the IrO$_{2}$/o-HfO$_{2}$/IrO$_{2}$ stack in short circuit ((001)-oriented Pca2_1 film, O-terminated (100) electrodes) (8 cation planes thick, rutile IrO2 strained to fit the film, abrupt single-domain model, polarization counted from cubic fluorite, polarized from bottom to top, with one O moved from the film's outermost layer into the electrode at the top interface, one per 79 Å², neutral cell, planes counted from the interface that the polarization points away from) was studied in r2SCAN+rVV10 (remark: not checked against measurements; the electrode is strained by up to 5.1%; the film became distorted at an interface), where its shift of the local bands in cation layer 1 caused by the defect, measured from the Fermi energy equals 0.03 eV, its shift of the local bands in cation layer 2 caused by the defect, measured from the Fermi energy equals 0.03 eV, its shift of the local bands in cation layer 3 caused by the defect, measured from the Fermi energy equals 0.05 eV, its shift of the local bands in cation layer 4 caused by the defect, measured from the Fermi energy equals 0.06 eV, its shift of the local bands in cation layer 5 caused by the defect, measured from the Fermi energy equals 0.07 eV and its shift of the local bands in cation layer 6 caused by the defect, measured from the Fermi energy equals 0.09 eV.
an orthorhombic (Pca2_1) HfO$_{2}$(111) ferroelectric capacitor with Ru(0001) electrodes at zero bias (6 cation planes thick, hcp Ru strained to fit the film, abrupt single-domain model, polarization counted from cubic fluorite, polarized from bottom to top, with one O vacancy just under cation plane 3 from the bottom (by its place in the cubic fluorite), on a site that is threefold in the bulk, one per 45 Å², neutral cell, planes counted from the interface that the polarization points away from) was studied in r2SCAN+rVV10 (remark: not checked against measurements), where its shift of the local bands in cation layer 1 caused by the defect, measured from the Fermi energy equals -0.13 eV, its shift of the local bands in cation layer 2 caused by the defect, measured from the Fermi energy equals -0.34 eV, its shift of the local bands in cation layer 3 caused by the defect, measured from the Fermi energy equals -0.36 eV, its shift of the local bands in cation layer 4 caused by the defect, measured from the Fermi energy equals -0.31 eV, its shift of the local bands in cation layer 5 caused by the defect, measured from the Fermi energy equals -0.16 eV and its shift of the local bands in cation layer 6 caused by the defect, measured from the Fermi energy equals -0.03 eV.